DFT results

compound & case & theory & length of its F-Hf bond to the surface (before the kick) [Å] & Bader charge of the kicked F (before the kick) [e] & mean Bader charge of the Hf bonded to it (before the kick) [e] \\
\hline
fluorinated monoclinic HfO2(001), with 7.6 bridging F per nm², then modified (added HF: 0.9 per nm²) & recoil ejection of F from the surface, kick along the outward normal to the F atom, which has 1 F-Hf bond to the surface and is outermost, 1.06 nm² cell at 0 K & DFT (r2SCAN) & 1.92 & -0.69 & 2.72 \\